Calculated properties

With DD-r²SCANH, we obtain for Cl substituting for I in AuI (space group Fddd) (1 in 16) a calculated widest gap near the Fermi level of 3.117 eV and a calculated gap between filled and empty levels of 3.117 eV.
Calculations on VB2F8 (space group C2/m) with HSE06+D3(BJ) yield a calculated widest gap near the Fermi level of 5.125 eV, a calculated gap between filled and empty levels of 5.125 eV and a largest spin moment on one atom of 2.466 μB.
With DFT-HSE06, we obtain for Cu2ZnSiSe2Te2 (space group C2) a calculated widest gap near the Fermi level of 1.360 eV and a calculated gap between filled and empty levels of 1.360 eV.
With mBJ, we obtain for an Au_Al center in calcium titanate-type magnesium aluminate (1 out of 12) a calculated widest gap near the Fermi level of 3.576 eV and a calculated gap between filled and empty levels of 0.956 eV.